| Compound | Space group | Functional | ΔE (vs. R-3m phase) [meV per atom] |
|---|---|---|---|
| sodium oxide | P-3m1 | r²SCAN | 71.98 |